Q: What does MACE-MPA-0 (machine-learned potential) give for Ta3CB2 in Amm2?
A: The lowest optical phonon at the zone centre (negative if imaginary) is 91.50 cm⁻¹.

Q: What does LDA give for SnSiO4 in I41md?
A: The lowest optical phonon at the zone centre (negative if imaginary) is 147.7 cm⁻¹, the mean electronic relative permittivity is 3.939, the long-wavelength refractive index (mean over directions) is 1.985 and the birefringence (extraordinary less ordinary index) is 0.082.

Task: estimate the LDA result for Mg2ZnO3 in P-3m1, trigonal (+2% uniaxial strain along [0001]).
Answer: lowest optical phonon at the zone centre (negative if imaginary) 149.6 cm⁻¹

Task: estimate the PBEsol result for ZnSnPAs in I2_12_12_1, orthorhombic.
Answer: lowest optical phonon at the zone centre (negative if imaginary) 68.26 cm⁻¹